DFT results

Within ωB97M-V//r2SCAN+rVV10, the reaction [C2H2N3]* + HfCp(NMe2)3 → NMe2* + [C2H2N3]Hf(C5H5)(NMe2)2 (HfCp(NMe2)3 = (cyclopentadienyl)tris(dimethylamido)hafnium) at a full inhibitor layer of 1,2,4-triazole (bound by triazole + OH* → C2H2N3* + H2O; 3.4 per nm²), less one molecule per cell, on amorphous SiO₂ with 4.1 OH/nm² (in-plane cell area 1.45 nm²) (remark: not checked against measurements; one patch of a glass that a learned potential made; the by-product is still bonded; the slab has a lower form) is found to have a ΔE (separated reactants → intermediate with by-product still attached) of -1.25 eV.

CCH₂CH₂C_ad → 2 CH₂C_ad on Ir(111) was studied in RPBE//rev-vdW-DF2 (remark: not checked against measurements), where its reaction energy E_rxn, non-interacting separate adsorbates equals 0.15 eV.

the reaction NiCp(NO)* → Ni(Cp)* + NO* on Si-terminated NiSi2(111) was studied in rev-vdW-DF2 (remark: this method puts whole depositions too far uphill; the surface itself rearranges), where its reaction energy E_rxn, non-interacting separate adsorbates equals -0.44 eV.

Within optB88-vdW//rev-vdW-DF2, the reaction Ru(chd)(CO)2* → Ru(CO)2* + chd* on Ru(10-15) (chd: 1,3-cyclohexadiene) (remark: this method puts whole depositions too far uphill) is found to have a reaction energy E_rxn, non-interacting separate adsorbates of -0.24 eV.

the reaction H2O* → OH* + H* on Pt(111) was studied in r2SCAN+rVV10//rev-vdW-DF2 (remark: not checked against measurements), where its reaction energy E_rxn, non-interacting separate adsorbates equals 0.45 eV.

dissociation of adsorbed MoO₂ into MoO* and O* on Si-terminated Mo₃Si(110) was studied in RPBE//rev-vdW-DF2 (remark: this method puts whole depositions too far uphill), where its reaction energy E_rxn, non-interacting separate adsorbates equals 0.94 eV.

Within r2SCAN+rVV10//rev-vdW-DF2, H atom transfer from adsorbed CH₂CHC to the Si-terminated (112) surface of tetragonal MoSi₂, leaving CHCHC* (remark: not checked against measurements) is found to have a reaction energy E_rxn, non-interacting separate adsorbates of 0.17 eV.

The reaction MoO2Cl2 → MoOCl* + O* + Cl* (in which further bonds part too) on clean (110) surface of molybdenum (in-plane cell area 1.12 nm²) was studied in rev-vdW-DF2//r2SCAN+rVV10 (remark: not checked against measurements; other bonds change too), where its ΔE, separated reactants → adsorbed products equals -5.57 eV.

The reaction Hf(OiPr)4 → C12H27HfO4* + H* (by C-H scission; Hf(OiPr)4 = tetraisopropoxohafnium) at a full inhibitor layer of butanethiol (bound by BuSH → C4H9* + S* + ½ H2; 2.7 per nm²) on clean (110) surface of tungsten (in-plane cell area 1.48 nm²) was studied in rev-vdW-DF2//r2SCAN+rVV10 (remark: not checked against measurements), where its ΔE, separated reactants → adsorbed products equals -0.65 eV.

Within r2SCAN+rVV10//rev-vdW-DF2, the elementary step Si₂H₆_ad → 2 SiH₃_ad on Rh(111) with a Cl precoverage of 4.0 × 10¹⁴ atoms/cm² (slab cell with a surface area of 1.01 nm²) (remark: not checked against measurements; it may split as it lands; an adsorbed state may be short-lived; the slab's lower magnetic state isn't used) is found to have a reaction energy E_rxn, non-interacting separate adsorbates of -3.94 eV.

the reaction CH3OH* → CH3* + OH* on Si-terminated CoSi2(111) was studied in RPBE//rev-vdW-DF2 (remark: not checked against measurements), where its reaction energy E_rxn, non-interacting separate adsorbates equals -1.14 eV.

Within rev-vdW-DF2 on r2SCAN+rVV10 geometries, the reaction Si-CH3 + HF → Si-F + CH4 of one molecule with one Si-CH3 bond in organosilicate glass (SiCOH) with CH3/Si = 1/3 (Si₃₀C₁₀O₅₅H₃₀ model) (attack at the Si of one SiO3C1 unit, 1.84 Å bond picked for low saddle-point energy, leaving C attached to 3 H and 1 Si at 110°, 111° and 112° to this bond) (remark: the same calculation in r2SCAN+rVV10 missed its lab check on reaction energies; the glass is a bond-switching model) is found to have a net reaction energy (zero at infinitely separated molecule and glass, byproduct evolved as free gas, exothermic negative) of -1.50 eV.

Within r2SCAN+rVV10//rev-vdW-DF2, the dissociation of adsorbed Mo(NH₂)I₄ into adsorbed Mo(NH₂)I₃ and I on Mo/N-terminated β-Mo₂N(001) (remark: this method puts whole depositions too far uphill; the program warned about an electronic state; close to its periodic image, so may depend on the cell's size) is found to have a reaction energy E_rxn, non-interacting separate adsorbates of -1.42 eV.

chlorine loss from adsorbed SiCl₂ (SiCl₂* → SiCl* + Cl*) on the Si/Ti-terminated C54-TiSi₂(131) slab with bulk axes a < b < c was studied in RPBE//rev-vdW-DF2 (remark: not checked against measurements), where its reaction energy E_rxn, non-interacting separate adsorbates equals -0.42 eV.

The reaction [CH3O3S]* + Hf(NMe2)4 → NMe2* + [CH3O3S]Hf(NMe2)3 (Hf(NMe2)4 = tetrakis(dimethylamido)hafnium) at a full inhibitor layer of methanesulfonic acid (bound by MeSO3H + NH2* → CH3SO3* + NH3; 3.4 per nm²), less one molecule per cell, on amorphous Si₃N₄ surface with 4.3 NH₂ nm⁻² and 4.3 NH nm⁻² (in-plane cell area 1.16 nm²) was studied in optB88-vdW//r2SCAN+rVV10 (remark: not checked against measurements; its edge-sharing tetrahedra may be unusually reactive; one patch of a glass that a learned potential made; the slab has a lower form), where its ΔE, separated reactants → adsorbed products equals -1.59 eV.

The etch step (*Ge)2SiCl2 + Cl(g) → (*Ge)SiCl3 + *Ge• (Cl• breaking the Si-Ge back bond, from the Si side; once the site has reacted with 1 Cl2; Ge in place of two of the site's Si neighbours) on Si(100)-(2×1), with one Cl on each dimer atom (1.18 nm² cell) was studied in HSE06-D3(BJ)//r2SCAN+rVV10 with a ωB97M-V cluster correction (remark: not checked against measurements; includes the strain of a crowded layer; the path was followed in a higher electronic state; without the halogen atom's spin-orbit coupling), where its reaction energy relative to the separated reactants equals -2.75 eV.